Task: estimate the rev-vdW-DF2 result for MoO2 adsorbed on Mo(321) with an Si precoverage of 16.2 nm⁻² (periodic surface cell of 1.11 square nanometres) (remark: the surface itself rearranges).
Answer: total net Bader charge summed over the adsorbate atoms -2.69 e, work function shift upon adsorption -0.09 eV and maximum harmonic vibrational wavenumber of the adsorbate 609 cm⁻¹

Task: estimate the r²SCAN+rVV10 result for Si(nPr)(OMe)3 adsorbed on α-cristobalite SiO2(101) with 2.4 OSiMe3 and 2.4 OH per nm² (molecularly adsorbed at 0.61 per nm²) (remark: distant slab atoms move, so it may depend on the cell's size; one of several forms of this termination).
Answer: q_ads (Bader, net) 0.02 e and vacuum level shift upon adsorption -0.27 eV